polar orthorhombic (Pca21) HfO2 with Ca on 3.12% of the cation sites and W on 3.12% of the cation sites, stress-free, one quasi-random Hf30CaWO64 cell, single domain, axis 1 the long one and 3 along the polarization as counted from fluorite by r2SCAN+rVV10 (remark: not checked against measurements) => piezoelectric constant d33 -2.1 pm/V, piezoelectric constant d31 -3.7 pm/V, piezoelectric constant d32 -1.7 pm/V, piezoelectric constant d15 -2.8 pm/V, piezoelectric constant d24 6.8 pm/V, piezoelectric constant d33,f of a clamped film (along c) -3.68 pm/V
the gas-phase dissociative ionization e⁻ + AsH(NMe2) → AsH + NMe2⁺ (rearranged) + 2 e⁻ by r2SCAN-D4//ωB97X-D3(BJ) (remark: not checked against measurements) => thermochemical threshold energy at 0 K 8.21 eV
first intermediate in the aqueous cleavage of the Si-N bond of SiF2-NH in the ring SiF2NH(SiH2NH) (a cluster model of silicon nitride) by H3PO4, 3 further explicit waters, etchant at 1 mol/L, associative path; at this point: adduct by B3LYP-D4/C-PCM => Si-N distance (bond to the leaving group) 1.768 Å, Si-O distance (new bond) 1.943 Å, angle between the new bond and the bond to the leaving group 86 degrees
bare Ir(111) facet, reaction TiCl4 → TiCl3* + Cl* (dissociative adsorption), 1.02 nm² simulation cell by r2SCAN+rVV10 => zero-point correction to the activation barrier (from the adsorbed state) -0.02 eV, zero-point correction to the transition-state energy (relative to the separated reactants) 0.01 eV, zero-point correction to the adsorption energy before reaction 0.02 eV, zero-point correction to the reaction energy (from the separated reactants to the product) 0.01 eV
amorphous Ga2O3 (a-Ga2O3), Ga atom (bonded to 5 O; 3.48 Å from the defect) at interstitial H (charge -1; as a hydroxyl; nearest metals Ga at 2.3 Å, Ga at 2.5 Å, Ga at 2.7 Å, Ga at 2.8 Å and Ga at 3.0 Å) by LAK on r2SCAN geometries (remark: such values missed their lab check; a learned potential made the glass; metals trap two of the electrons; includes a lasting rearrangement of the glass) => quadrupole coupling C_Q of ⁷¹Ga -12.2 MHz
Cl-terminated Si(100)-(2×1) (one Cl per dimer atom), etch step (*Si)2(*SiCl)SiCl + ClF3(g) → (*Si)2SiClF + *SiCl(ClF2) (ClF3 breaking the Si-Si dimer bond), lateral cell size: 1.18 nm² by r2SCAN+rVV10 (remark: its k-points omit Γ, so the gap may be too wide) => highest occupied level of the slab (before the step, relative to vacuum) -6.21 eV, lowest unoccupied level of the slab (before the step, relative to vacuum) -4.71 eV, highest occupied level of the slab (after the step, with any gaseous product gone, relative to vacuum) -7.00 eV, lowest unoccupied level of the slab (after the step, with any gaseous product gone, relative to vacuum) -5.49 eV
bare Ge(100), with buckled dimers (p(2×2)), surface Ge atom (bonded to 3 Ge, and to Mg of the adsorbate; 0.2 Å below the adsorbate-free surface's top heavy atom; one of 2 alike) beside the adsorbed product of the step MgCp2 → Mg(C5H5)* + C5H5*, coverage 0.78 per nm² by HSE06 ΔSCF on r2SCAN+rVV10 geometries (remark: its lab check passed, but had no case like this; a 3p hole stands in for the 3d one; the product may have lower forms) => core-level Ge 3d5/2 binding energy (from the vacuum level of the adsorbate-free surface, calibrated to one measured line) 33.27 eV, core-level Ge 3d5/2 binding-energy shift (relative to the substrate's own line) -0.55 eV
amorphous InGaZnO4 with 6.9 OH/nm², band of the Ga-O stretch of OH bonded to Ga (the lower in wavenumber of 2 such; one mode per cell) at the reacting site before the step O-ZrCl3* + H2O → O-ZrCl2(OH)* + HCl (earlier: ZrCl4 binds at O-H and loses Cl as HCl), slab model with a cell area of 1.2 nm² by rev-vdW-DF2 (remark: not checked against measurements; one small patch, and a learned potential made the glass; other bonds also changed, which the equation doesn't show) => infrared intensity (per cell, field normal to the surface) 13 km/mol